| formula | system | theory | remark | transition level above valence band of amorphous Si3N4 (0/-1) [eV] |
|---|---|---|---|---|
| dangling-bond center on nitrogen bonded to two silicon atoms in the interfacial region of SiO2 on Si3N4 | z = 2.9 Å into amorphous Si3N4, with z = 0 at interface 2 | HSE06 | one site in one model; this method missed its lab check | 1.34 |